DFT results

Within rev-vdW-DF2 with spin-orbit coupling, few-layer WS2 (5 layers, stacked AbA CaC AbA CaC AbA) (anion positions in capital letters, lowest atomic plane first) (remark: not checked against measurements) is found to have a vacuum-aligned VBM at Γ (upper-side vacuum) of -5.381 eV, a VBM weight on layer 1 from the bottom of 6 %, a VBM weight on layer 2 from the bottom of 24 %, a VBM weight on layer 3 from the bottom of 40 %, a VBM weight on layer 4 from the bottom of 24 % and a VBM weight on layer 5 from the bottom of 6 %.
Within rev-vdW-DF2 with spin-orbit coupling, a 6-layer WSe2 slab with the stacking sequence AbA BcB CaC AbA BcB CaC (anion positions in capital letters, lowest atomic plane first) (remark: not checked against measurements) is found to have an absolute K-point VBM position (referenced to the vacuum above) of -5.085 eV, a VBM weight on layer 1 from the bottom of 0.00 %, a VBM weight on layer 2 from the bottom of 0.00 %, a VBM weight on layer 3 from the bottom of 0.00 %, a VBM weight on layer 4 from the bottom of 0.00 % and a VBM weight on layer 5 from the bottom of 1 %.